First-principles data

MoO2Cl2 adsorbed on chlorinated m-HfO2(-111) (2.3 terminal Cl/nm², 6.9 bridging Cl/nm²) (1.31 nm² cell) was studied in r²SCAN+rVV10 (remark: includes the strain of a crowded layer), where its dipole moment change per cell upon adsorption (positive end outward = positive) equals -0.06 e Å, its zero-point correction to the adsorption energy, ΔE_ZPE equals 0.02 eV and its entropy change on adsorption (harmonic approximation, 250 °C, 1 bar) equals -164 J/(mol K).